PbSn2Se3 (Immm), +2.25% biaxial strain in the (001) plane, other dimensions held by PBEsol → energy relative to the unstrained cell 10.43 meV/atom, mean in-plane stress, positive in tension 2.613 GPa
LaAuO2 (Pnnm), +0.5% biaxial strain in the (010) plane by HSE06 → theoretical band gap 3.41 eV
USi3 (Pm-3m) by CHGNet 0.3.0 (machine-learned potential) → shear modulus (Hill average) 46.55 GPa, Young's modulus (Hill average) 127.6 GPa, elastic constant C11 215.7 GPa, elastic constant C12 138.3 GPa, elastic constant C44 52.64 GPa, Poisson's ratio (Hill average) 0.370
Pb₅SSe₄ (C2/m, monoclinic), (001)-plane biaxial strain: +1% by r²SCAN → energy relative to the unstrained cell 1.719 meV/atom, mean in-plane stress, positive in tension 0.976 GPa
C₇H₁₀O₅ (P2₁, monoclinic) by DD-r2SCANH → theoretical band gap 9.18 eV
C₁₈H₁₂As₄ (P1̄, triclinic) by RS-DDH (remark: doubtful: the cells may differ in a second way, such as a distortion that only some of them made, so their differences needn't come from the stated change) → theoretical smallest direct gap 2.252 eV
Ti₄ZnRh (P4/nmm, tetragonal), [110] axis strained uniaxially by +0.75% by PET-OMAD-S (machine-learned potential) → volume 15.3 Å³/atom
Mg₆GeO₈ (Fm3̄m, cubic), (001)-plane biaxial strain: -0.8% by PBEsol → energy relative to the unstrained cell 1.299 meV/atom, mean in-plane stress, positive in tension -2.429 GPa